Simulation summary

## Ba2SiO2S2 (010) [P21/m], slab thickness = 6.1 Å
HSE results
conduction band minimum below the vacuum level: 1.2 eV

## CaZnSbH (11-20) [R-3m], slab thickness = 4.3 Å
optB88-vdW results
conduction band minimum below the vacuum level: 2.8 eV

## MgSiPAs (010) [Cc], slab thickness = 12.4 Å
HISS results
conduction band minimum below the vacuum level: 4.1 eV

## In4AlN3P2 (11-20) [R3m], slab thickness = 7.3 Å
HISS+SOC results
remark: doubtful: this k-mesh is coarse for a metal
conduction band minimum below the vacuum level: 4.1 eV